Computed values

| crystal | space group | system | theory | remark | result |
|---|---|---|---|---|---|
| rhombohedral chromium silicon telluride | R-3 | sheet, 1-layer | PET-OMat-S (machine-learned potential) | doubtful: it includes the strain energy of another functional's geometry | heat of formation -0.19 eV per atom |
| rhombohedral AgCo | R-3m | (11-20)-oriented surface, t_film = 6.8 Å | MACE-MPA-0 (machine-learned potential) | - | surface energy γ 0.98 J/m² |
| orthorhombic NiTiSi2 | Pmn2_1 | (100)-oriented surface, t_film = 5.7 Å | PBEsol | - | workfunction 4.49 eV |
| trigonal Sn3CuAu2 | P-3m1 | - | RPBE | doubtful: it includes the strain energy of another functional's geometry | heat of formation -0.13 eV per atom |
| orthorhombic SnC2SiO8 | Imm2 | - | PBEsol | - | heat of formation -1.61 eV per atom |
| triclinic GeCSi4 | P-1 | (110)-oriented surface, t_film = 13.8 Å | r²SCAN | - | calculated E_g^dir 0.251 eV |
| tetragonal TiHfN2 | P4/mmm | (110)-oriented surface, t_film = 8.8 Å | PBE | - | surface energy γ 1.40 J/m² |
| CsCl-type TiCo | - | (110)-oriented surface, t_film = 16.9 Å | r²SCAN | doubtful | total magnetic moment per atom 0.31 μ_B/atom |